According to PBEsol+D3(BJ), CuBiNF [P3m1, no. 156] has a DOS within ~0.2 eV of EF of 0.632 states/eV per atom and a mean carrier speed at the Fermi energy of 4.059 10⁵ m/s. At the HSE06@PBE level, ordered AlP0.5As0.5 [R3m, no. 160] (+3% biaxial strain parallel to (0001)) shows a computed Eg of 1.99 eV. At the GGA-PBE level, TmNiAs [P63/mmc] shows an average volume per atom of 17.7 Å^3/atom. At the r2SCAN+rVV10 level, TaTiS3Te [P3m1] (at 0.5 GPa) shows a DOS within ~0.2 eV of EF of 0.488 states/eV per atom. At the r2SCAN+D3(BJ) level, ZnSiO3 (zinc metasilicate) [R3m, no. 160] shows an E_f of -1.86 eV atom⁻¹. Experimentally, ZnSiO3 (phase not stated) has a formation enthalpy of -1260 kJ/mol (298 K). According to PET-OMat-S (machine-learned potential), MgLiP [P-62m, no. 189] (remark: without LO-TO splitting) has a highest optical phonon frequency at Γ of 450 cm⁻¹. According to WC, BeZnSeTe [P3m1, no. 156] (remark: doubtful) has a lowest q = 0 optical phonon frequency ν_opt (minus sign if imaginary) of 55.57 cm⁻¹. According to GGA-PBEsol, a freestanding sheet of SnHfSSe3 has a lowest q = 0 optical phonon frequency ν_opt (minus sign if imaginary) of 40.75 cm⁻¹. At the r²SCAN level, ordered CsBaCl1.5Br1.5 [Pmm2, no. 25] (at the lattice parameters of Cs2Pb2Cl3Br3) (remark: doubtful) shows a direction-averaged hole mass mh (harmonic mean) of 1.120 m_e. According to PBE+U, MnGaAlO4 [Imma, no. 74] has an E_f of -2.53 eV atom⁻¹. According to GGA-PBEsol, TiTaMoSi6 [P2, no. 3] has an E_f of -0.61 eV atom⁻¹. At the PBE+D3(BJ) level, ordered MoS0.25Se1.75 [Cm, no. 8] shows a minimum distance from S to its nearest neighbors of 2.402 Å and a maximum first-shell bond length around sulfur of 2.409 Å.